DFT results

* bare Ru(0001) surface, reaction [C4H9S]* + AlEt3 → Et* + [C4H9S]AlEt2 (AlEt3 = triethylaluminium) at a full inhibitor layer of butanethiol (bound by BuSH → C4H9S* + ½ H2; 5.7 per nm²), 1.57 nm² supercell, gas pressure 10 Pa: transition-state theory on rev-vdW-DF2//r²SCAN+rVV10 (remark: not checked against measurements; from a constrained structure, not a true saddle; the final products' energy is unknown; with estimated vibrations) log10 of the net rate per site in s⁻¹ at 150 °C, ignoring competing reactions -39.5, log10 of the net rate per site in s⁻¹ at 250 °C, ignoring competing reactions -32.5, log10 of the net rate per site in s⁻¹ at 350 °C, ignoring competing reactions -27.7
* Si(100)-(2×1), with one OH and one H on each dimer, and every OH on the same side of the row, reaction O-H* + Hf(MeCp)2Me(OMe) → O-Hf(MeCp)2(OMe)* + CH4 (Hf(MeCp)2Me(OMe) = methoxo(methyl)bis(methylcyclopentadienyl)hafnium), 1.18 nm² cell, gas at 10 Pa: transition-state theory on HSE06-D3(BJ)//r²SCAN+rVV10 (remark: r2SCAN+rVV10 missed its lab check on sticking probabilities; with estimated vibrations) log10 of the net rate per site in s⁻¹ at 150 °C, ignoring competing reactions -0.2, log10 of the net rate per site in s⁻¹ at 250 °C, ignoring competing reactions -1.2, log10 of the net rate per site in s⁻¹ at 350 °C, ignoring competing reactions -1.9, log10 of the net rate per site in s⁻¹ at 450 °C, ignoring competing reactions -2.4
* clean TiN(100), reaction Ru(cymene)(chd) → Ru(chd)* + cymene* (Ru(cymene)(chd) = (1,3-cyclohexadiene)(p-cymene)ruthenium) at a full inhibitor layer of acetic acid (bound by AcOH → C2H3O2* + ½ H2; 5.6 per nm²), less one molecule per cell,, 1.78 nm² supercell, gas pressure 10 Pa: transition-state theory on rev-vdW-DF2//r²SCAN+rVV10 (remark: not checked against measurements; from a constrained structure, not a true saddle; the final products' energy is unknown; with estimated vibrations) log10 of the net rate per site in s⁻¹ at 150 °C, ignoring competing reactions -55.6, log10 of the net rate per site in s⁻¹ at 250 °C, ignoring competing reactions -45.4, log10 of the net rate per site in s⁻¹ at 350 °C, ignoring competing reactions -38.5
* amorphous Si3N4 with 4.3 NH2 and 4.3 NH per nm², reaction N-H* + Al(iBu)3 → N-Al(iBu)2* + isobutane (Al(iBu)3 = triisobutylaluminium), 2.33 nm² cell, gas at 10 Pa: transition-state theory on HSE06-D3(BJ)//r²SCAN+rVV10 (remark: r2SCAN+rVV10 missed its lab check on sticking probabilities; a lower path may exist; its edge-sharing tetrahedra may be unusually reactive; one patch of a glass that a learned potential made; the slab has a lower form) log10 of the net rate per site in s⁻¹ at 150 °C, ignoring competing reactions -2.4, log10 of the net rate per site in s⁻¹ at 250 °C, ignoring competing reactions 0.1, log10 of the net rate per site in s⁻¹ at 350 °C, ignoring competing reactions 1.7, log10 of the net rate per site in s⁻¹ at 450 °C, ignoring competing reactions 1.5
* bare W(110) surface, reaction [C5H7O2]* + Mo(C6H6)2 → [C5H7O2]Mo(C6H6)* + C6H6 at a full inhibitor layer of acetylacetone (enol) (bound by Hacac → C5H7O2* + ½ H2; 2.7 per nm²), 1.48 nm² supercell, gas pressure 10 Pa: transition-state theory on optB88-vdW//r²SCAN+rVV10 (remark: not checked against measurements; a spectator ligand has slipped on or left its metal; a structure isn't fully relaxed; from a constrained structure, not a true saddle; with estimated vibrations) log10 of the net rate per site in s⁻¹ at 150 °C, ignoring competing reactions -14.4, log10 of the net rate per site in s⁻¹ at 250 °C, ignoring competing reactions -11.8, log10 of the net rate per site in s⁻¹ at 350 °C, ignoring competing reactions -9.9
* amorphous SiO$_{2}$ surface bearing 4.1 OH groups per nm², reaction [C4H10O2Si]H* + Ru(EtCp)2 → [C4H10O2Si]Ru(EtCp)* + EtCpH (Ru(EtCp)2 = bis(ethylcyclopentadienyl)ruthenium) at a full inhibitor layer of butyltrihydroxysilane (bound by Si(nBu)(OH)3 + H* → SiC4H11O2* + H2O; 2.8 per nm²), less one molecule per cell,, 1.45 nm² supercell, gas pressure 10 Pa: transition-state theory on optB88-vdW//r²SCAN+rVV10 (remark: not checked against measurements; an unconfirmed saddle; one patch of a glass that a learned potential made; the separated products may be too high; the slab has a lower form; with estimated vibrations) log10 of the net rate per site in s⁻¹ at 150 °C, ignoring competing reactions -14.1, log10 of the net rate per site in s⁻¹ at 250 °C, ignoring competing reactions -10.3, log10 of the net rate per site in s⁻¹ at 350 °C, ignoring competing reactions -9.0
* amorphous HfO2 with 6.7 OH per nm², reaction O-H* + Si3H8 → O-SiH2(SiH3)* + SiH4, 1.19 nm² cell, gas at 10 Pa: transition-state theory on r²SCAN+rVV10 (remark: this method missed its lab check on sticking probabilities; one patch of a glass that a learned potential made; with estimated vibrations) log10 of the net rate per site in s⁻¹ at 150 °C, ignoring competing reactions -6.1, log10 of the net rate per site in s⁻¹ at 250 °C, ignoring competing reactions -5.3, log10 of the net rate per site in s⁻¹ at 350 °C, ignoring competing reactions -4.8, log10 of the net rate per site in s⁻¹ at 450 °C, ignoring competing reactions -4.4
* bare Cu(111) surface, reaction C2H5S2* → C2H4S + SH* at a full inhibitor layer of 1,2-ethanedithiol (bound by ethanedithiol → C2H5S2* + ½ H2; 6.1 per nm²), cell footprint 1.48 nm²: transition-state theory on optB88-vdW//r²SCAN+rVV10 (remark: r2SCAN+rVV10 missed its lab check on layers' densities and losses; its electronic state is in doubt; with estimated vibrations) log10 of the net rate per site in s⁻¹ at 150 °C, ignoring competing reactions -7.8, log10 of the net rate per site in s⁻¹ at 250 °C, ignoring competing reactions -3.8, log10 of the net rate per site in s⁻¹ at 350 °C, ignoring competing reactions -1.1, log10 of the net rate per site in s⁻¹ at 450 °C, ignoring competing reactions 0.9
* distorted cubic TaN(100), bare, reaction C4H10O3P* + H2O → BuPO3H2 + OH* at a full inhibitor layer of butylphosphonic acid (bound by BuPO3H2 → PC4H10O3* + ½ H2; 5.2 per nm²), 1.54 nm² supercell, gas pressure 10 Pa: transition-state theory on rev-vdW-DF2//r²SCAN+rVV10 (remark: r2SCAN+rVV10 missed its lab check on layers' densities and losses; a structure isn't fully relaxed; its electronic state is in doubt; other bonds change too; the ideal slab's distortion is peculiar to this cell; the reference surface relaxed to a lower form) log10 of the net rate per site in s⁻¹ at 150 °C, ignoring competing reactions -19.2, log10 of the net rate per site in s⁻¹ at 250 °C, ignoring competing reactions -13.7, log10 of the net rate per site in s⁻¹ at 350 °C, ignoring competing reactions -9.9, log10 of the net rate per site in s⁻¹ at 450 °C, ignoring competing reactions -7.2
* amorphous Al$_{2}$O$_{3}$ surface bearing 7.2 OH groups per nm², reaction C5H7O2* + H2O → Hacac + OH* at a full inhibitor layer of acetylacetone (enol) (bound by Hacac + OH* → C5H7O2* + H2O; 3.6 per nm²), 1.11 nm² supercell, gas pressure 10 Pa: transition-state theory on r²SCAN+rVV10 (remark: this method missed its lab check on layers' densities and losses; one patch of a glass that a learned potential made; the loss may only thin the layer; the slab has a lower form; the top comes before the co-reactant splits) log10 of the net rate per site in s⁻¹ at 150 °C, ignoring competing reactions -4.7, log10 of the net rate per site in s⁻¹ at 250 °C, ignoring competing reactions -3.5, log10 of the net rate per site in s⁻¹ at 350 °C, ignoring competing reactions -2.6, log10 of the net rate per site in s⁻¹ at 450 °C, ignoring competing reactions -2.0
* bare Mo(110), reaction [C6H5N]H* + Al(iBu)3 → [C6H5N]Al(iBu)2* + isobutane (Al(iBu)3 = triisobutylaluminium) at a full inhibitor layer of aniline (bound by aniline → C6H6N* + ½ H2; 2.6 per nm²), 1.54 nm² cell, gas at 10 Pa: transition-state theory on r²SCAN+rVV10 (remark: not checked against measurements; with estimated vibrations) log10 of the net rate per site in s⁻¹ at 150 °C, ignoring competing reactions -2.0, log10 of the net rate per site in s⁻¹ at 250 °C, ignoring competing reactions -2.3, log10 of the net rate per site in s⁻¹ at 350 °C, ignoring competing reactions -2.5
* amorphous WO$_{3}$ with an OH density of 4.1 nm⁻², as a model of native W oxide, reaction C5H13O2Si* + H2 → C5H14O2Si + H* at a full inhibitor layer of trimethoxy(propyl)silane (bound by Si(nPr)(OMe)3 + H* → SiC5H13O2* + CH4O; 2.0 per nm²), 1.46 nm² supercell, gas pressure 10 Pa: transition-state theory on rev-vdW-DF2//r²SCAN+rVV10 (remark: r2SCAN+rVV10 missed its lab check on layers' densities and losses; one patch of a glass that a learned potential made; the saddle covers only part of the step; with estimated vibrations) log10 of the net rate per site in s⁻¹ at 150 °C, ignoring competing reactions -26.0, log10 of the net rate per site in s⁻¹ at 250 °C, ignoring competing reactions -20.6, log10 of the net rate per site in s⁻¹ at 350 °C, ignoring competing reactions -16.9, log10 of the net rate per site in s⁻¹ at 450 °C, ignoring competing reactions -14.2
* amorphous MoO3 with 4.1 OH per nm² (a model of molybdenum's native oxide), carrying the product of O-H* + Ru(dmpd)2 → O-Ru(dmpd)* + Hdmpd, reaction Ru(dmpd)* + H2 → RuH(dmpd)* + H* (with that H on an atom that held the fragment), 1.46 nm² cell, gas at 10 Pa: transition-state theory on r²SCAN+rVV10 (remark: not checked against measurements; from a constrained structure, not a true saddle; one patch of a glass that a learned potential made; the precursor's own reaction is doubtful; the product can fall back, so it assumes a further step that takes 1 s; with estimated vibrations) log10 of the net rate per site in s⁻¹ at 150 °C, ignoring competing reactions -8.5, log10 of the net rate per site in s⁻¹ at 250 °C, ignoring competing reactions -7.3, log10 of the net rate per site in s⁻¹ at 350 °C, ignoring competing reactions -7.9, log10 of the net rate per site in s⁻¹ at 450 °C, ignoring competing reactions -8.3
* bare Ir(111), reaction HfCp(NMe2)3 → Hf(C5H5)(NMe2)2* + NMe2* (HfCp(NMe2)3 = (cyclopentadienyl)tris(dimethylamido)hafnium), 1.02 nm² cell, gas at 10 Pa: transition-state theory on rev-vdW-DF2//r²SCAN+rVV10 (remark: this method missed its lab check on sticking probabilities; a higher saddle may lie on the way; crowded by its periodic images; no saddle was found; the adsorbed molecule has a nearly broken bond; the path is probably at a poor site; the product can fall back, so it assumes a further step that takes 1 s) log10 of the net rate per site in s⁻¹ at 150 °C, ignoring competing reactions -6.2, log10 of the net rate per site in s⁻¹ at 250 °C, ignoring competing reactions -5.3, log10 of the net rate per site in s⁻¹ at 350 °C, ignoring competing reactions -4.7, log10 of the net rate per site in s⁻¹ at 450 °C, ignoring competing reactions -4.2
* rutile SnO$_{2}$(110), hydroxylated (terminal OH: 4.7 nm⁻², bridging OH: 4.7 nm⁻²), reaction Ru(tmm)(CO)3 → Ru(tmm)(CO)2* + CO (Ru(tmm)(CO)3 = tricarbonyl(trimethylenemethane)ruthenium), 1.29 nm² supercell, gas pressure 10 Pa: transition-state theory on r²SCAN+rVV10 (remark: this method missed its lab check on sticking probabilities; sensitive to the slab's thickness; with estimated vibrations) log10 of the net rate per site in s⁻¹ at 150 °C, ignoring competing reactions -13.6, log10 of the net rate per site in s⁻¹ at 250 °C, ignoring competing reactions -11.0, log10 of the net rate per site in s⁻¹ at 350 °C, ignoring competing reactions -9.1, log10 of the net rate per site in s⁻¹ at 450 °C, ignoring competing reactions -7.8
* clean RuO$_{2}$(110), reaction Hf(NMe2)4 → C8H23HfN4* + H* (by C-H scission; Hf(NMe2)4 = tetrakis(dimethylamido)hafnium), 1.18 nm² supercell, gas pressure 10 Pa: transition-state theory on optB88-vdW//r²SCAN+rVV10 (remark: r2SCAN+rVV10 missed its lab check on sticking probabilities; its electronic state is in doubt; r2SCAN+rVV10's magnetism here may be an artefact; the product can fall back, so it assumes a further step that takes 1 s; with estimated vibrations) log10 of the net rate per site in s⁻¹ at 150 °C, ignoring competing reactions 3.0, log10 of the net rate per site in s⁻¹ at 250 °C, ignoring competing reactions 2.4, log10 of the net rate per site in s⁻¹ at 350 °C, ignoring competing reactions 2.0, log10 of the net rate per site in s⁻¹ at 450 °C, ignoring competing reactions 1.7
* bare Rh(111) surface, reaction [C6H5N]H* + Ru(EtCp)2 → [C6H5N]Ru(EtCp)* + EtCpH (Ru(EtCp)2 = bis(ethylcyclopentadienyl)ruthenium) at a full inhibitor layer of aniline (bound by aniline → C6H6N* + ½ H2; 3.0 per nm²), 0.99 nm² supercell, gas pressure 10 Pa: transition-state theory on rev-vdW-DF2//r²SCAN+rVV10 (remark: not checked against measurements; crowded by its periodic images; its electronic state is in doubt; r2SCAN+rVV10's magnetism here may be an artefact; with estimated vibrations) log10 of the net rate per site in s⁻¹ at 150 °C, ignoring competing reactions -18.0, log10 of the net rate per site in s⁻¹ at 250 °C, ignoring competing reactions -14.7, log10 of the net rate per site in s⁻¹ at 350 °C, ignoring competing reactions -12.5
* Si$_{0.5}$Ge$_{0.5}$(100)(2×1) at 1 ML Cl coverage (one Cl on each dimer atom), reaction Si3H8 → SiH(SiH3)2* + H*, 1.22 nm² supercell, gas pressure 10 Pa: transition-state theory on ωB97M-V//r²SCAN+rVV10 (remark: r2SCAN+rVV10 missed its lab check on sticking probabilities; one random arrangement of the alloy; the product can fall back, so it assumes a further step that takes 1 s; with estimated vibrations) log10 of the net rate per site in s⁻¹ at 150 °C, ignoring competing reactions -19.0, log10 of the net rate per site in s⁻¹ at 250 °C, ignoring competing reactions -15.6, log10 of the net rate per site in s⁻¹ at 350 °C, ignoring competing reactions -14.6, log10 of the net rate per site in s⁻¹ at 450 °C, ignoring competing reactions -14.5